Calculated properties

| formula | space group | method | remark | alloy formation enthalpy from the Fm3̄m parent compounds Sr₆ZrO₈ and Ba₆ZrO₈ [meV per atom] |
|---|---|---|---|---|
| barium strontium zirconium oxide Ba₄Sr₂ZrO₈ | I4/mmm | hybrid DFT (HSE06) | doubtful: it includes the strain energy of another functional's geometry | 30.14 |